First-principles data

HfCu$_4$Be (R3m, no. 160) by the bands' velocities (r²SCAN, with PBEsol's spin-orbit correction) -> plasma energy in r2SCAN, with any correction for spin-orbit coupling 1.83 eV